formula	symmetry	system	functional	remark	result
monoclinic HgZn5S3Se3	Pm, no. 6	Cl(S) (next to 2 Hg and 2 Zn), site fraction 1/6	PET-MAD-S 1.6 (machine-learned potential)	-	substitution energy E_sub 0.16 eV
rhombohedral K2TlGaF6	R-3, no. 148	H(F), site fraction 1/18	DFT-HSE06	-	calculated largest eigenvalue gap in the neighborhood of the Fermi level 5.328 eV; calculated energy of the lowest unoccupied state relative to the highest occupied state 5.328 eV
Ba2UNiO6	Fm-3m	-	HISS	doubtful	polycrystalline longitudinal elastic wave velocity vl 5.273 km/s; speed of sound (shear waves, polycrystal) 2.823 km/s; θD from elastic constants 386.7 K
AgZnGaTe3	Cm	(010) surface, 6.5 Å film	DFT-PBEsol	-	surface energy σ 0.31 J/m^2